Within r2SCAN, the Mo (bcc) grain boundary (Σ3, twist, (110) plane) with Cl solute (substitutional at the most open Mo site, one solute per 0.84 nm²) (remark: this method missed its lab check) is found to have an E_seg relative to a substitutional site in bulk Mo (negative if bound) of -0.22 eV.